DFT results

At the r2SCAN level, an In atom (bonded to 5 O; 2.80 Å from the defect) at interstitial H (charge -1; as a hydroxyl; nearest metals Zn at 2.6 Å, In at 2.8 Å, Ga at 2.9 Å, Ga at 2.9 Å and In at 3.1 Å) in amorphous InGaZnO4 of low density (5.53 g/cm³) (remark: such values missed their lab check, which had only other elements; a learned potential made the glass; it may ionize in a larger cell; metals trap two of the electrons, and in HSE06 such forms are almost never as stable as charge +1) shows a ¹¹⁵In NQCC (C_Q) of 220 MHz and a η_Q of 0.89.